At the DFT (LDA) level, Mg<sub>2</sub>InSbO<sub>6</sub> (R3) (uniaxially strained by -2% along [0001]) shows a theoretical bandgap of 2.46 eV.
According to DFT-HSE06, Pb<sub>6</sub>CdSTe<sub>6</sub> (R3m) ((0001)-plane biaxial strain: +1%) has a theoretical bandgap of 1.03 eV.
According to HSE06+D3(BJ), AgAuS<sub>2</sub> (C2/m) (under biaxial strain of +2.25% in the (010) plane, other dimensions fixed) (remark: doubtful) has a theoretical bandgap of 0.54 eV.
According to PBEsol+DMFT, WTa<sub>2</sub>VC<sub>3</sub> (R3m) has a theoretical bandgap of 0.00 eV.